DFT results

## BrO4Yb3 (Cmcm)
r2SCAN+rVV10 results
theoretical density: 8.51 g/cc
E_compound − E_competing phases: 21 meV per atom
cohesive energy: 5.73 eV atom⁻¹
experiment: BrO4Yb3 (phase not stated): density = 8.367 g/cm³

## KORb (P4/nmm)
DFT (r2SCAN) results
theoretical density: 3.38 g/cc
E_compound − E_competing phases: 20 meV per atom
cohesive energy: 2.57 eV atom⁻¹

## W (Pm-3n), no spin
DFT (PBE) results
theoretical density: 18.63 g/cc
cohesive energy: 8.31 eV atom⁻¹
density of states at the Fermi level: 0.34 per eV per atom
experiment: W (A15, Pm-3n): density = 18.97 g/cm³ (293 K, X-ray); W (Im-3m): cohesive energy = 203 kcal/mol (298 K)

## Lu2YCo6 (R-3m), no spin
DFT (r2SCAN) results
theoretical density: 10.32 g/cc
cohesive energy: 4.56 eV atom⁻¹
density of states at the Fermi level: 1.075 per eV per atom